Q: What does HSE06 give for K2CdSnS4 (C2)?
A: The E_form is -0.96 eV/atom.

Q: What does r2SCAN give for Pd2ScTi (#123)?
A: The E_form is -0.69 eV/atom.

Task: estimate the PET-OMAD-S (machine-learned potential) result for ordered Hg0.75Zn0.25Se0.5S0.25Te0.25 (#8).
Answer: E_form -0.27 eV/atom

Q: What does PET-OMAD-S (machine-learned potential) give for S3Sc2 (#167)?
A: The E_form is -1.94 eV/atom.
When S3Sc2 (Fddd) is measured, the formation enthalpy is -1171.5 kJ/mol, or -2.4284 eV/atom (298 K).

Q: What does RPA@r²SCAN give for WGa (Cmcm) (remark: doubtful: it includes the strain energy of another functional's geometry)?
A: The E_form is 0.24 eV/atom.

Task: estimate the WC result for ordered Ga0.5In0.5Se (#160) (remark: doubtful: it includes the strain energy of another functional's geometry).
Answer: E_form -0.38 eV/atom

Q: What does r²SCAN+SOC give for AgInSn (#129)?
A: The E_form is 0.10 eV/atom.

Q: What does HSE06 give for FeIrPt2 (#47) (remark: not the ground state; doubtful)?
A: The E_form is -0.23 eV/atom.

Task: estimate the r2SCAN result for Cl4PbSr (#166) (superlattice with 2/2 periodicity).
Answer: E_form -2.10 eV/atom

Q: What does rVV10 give for S4Se4TaTi3 (#156)?
A: The E_form is -1.06 eV/atom.

Q: What does LDA give for ordered Hf0.25Zr0.25Ti0.5N (#139) (remark: doubtful: it includes the strain energy of another functional's geometry)?
A: The E_form is -2.10 eV/atom.

Q: What does r²SCAN-L give for C2SiZr (#8) (remark: doubtful: it includes the strain energy of another functional's geometry)?
A: The E_form is -0.14 eV/atom.

Q: What does PBEsol give for ordered Zn0.5Hg0.5S0.25Te0.75 (#160)?
A: The E_form is -0.28 eV/atom.

Q: What does PBEsol give for AlPt2Y (#194)?
A: The E_form is -1.17 eV/atom.

Q: What does BEEF-vdW give for Nb3Cu2AuZn6 (Cmmm)?
A: The E_form is -0.09 eV/atom.

Task: estimate the RPA@r²SCAN result for IrRh3 (#187).
Answer: E_form 0.03 eV/atom